Calculations on Ta2VCN2 (space group Amm2, no. 38) with DFT-LDA yield a formation energy from the elements of -1.1 eV atom⁻¹.
Calculations on TaSi4CGe4 (space group R3m, no. 160) with DFT (PBE) yield a formation energy from the elements of 0.4 eV atom⁻¹.